Calculated properties

Formula	Case	Method	Remark	Result
reaction Ni(iPr-amd)2(g) + SiH2Cl2(g) → NiSi(s) + 2 CH3CH(CH3)NCCH2(g) + 2 CH3CN(g) + C2H2(g) + 4 H2(g) + 2 HCl(g)	iPr-amd: N,N'-diisopropylacetamidinate	ωB97M(2) with measured sublimation enthalpies and rev-vdW-DF2's formation energy of the solid	the same calculation in ωB97M-V missed its lab check	ΔH_rxn(298 K) 8.12 eV
non-crystalline InGaZnO4 formed by cooling at 3 kelvin per picosecond	O atom (bonded to 2 Ga and 1 Zn; to 2 Ga and 2 Zn without the defect; 3.65 Å from the defect) at an O vacancy holding two H (charge +2; as one H on metal and a hydroxyl; the missing O was bonded to 3 Ga; nearest metals Ga at 1.6 Å, Ga at 2.1 Å, Ga at 2.7 Å, Ga at 2.9 Å and In at 3.4 Å)	LAK on r²SCAN geometries	such values missed their lab check; a learned potential made the glass; includes a lasting rearrangement of the glass	NQCC C_Q for ¹⁷O 5.60 MHz
bare Ru(0001)	band of the in-plane vibration of H bonded to three Ru (the higher in wavenumber of 2 such; one mode per cell) at the reacting site after the step EtSH → SEt* + H* (EtSH dissociates at a bond to H), 1.0 nm² cell	rev-vdW-DF2	not checked against measurements; the product may have lower forms	infrared band strength per cell for out-of-plane polarisation 0.5 km/mol
MoO2Cl2 adsorbed on Mo(110) precovered with 10.7 NH per nm²	1.12 nm² cell	optB88-vdW//rev-vdW-DF2	the same calculation in rev-vdW-DF2 missed its lab check on clean surfaces; the layer rearranges into a higher form than its reference, and a lower one may exist; it may split as it lands	ΔΔE_ads vs. clean surface (positive = weaker binding) 2.21 eV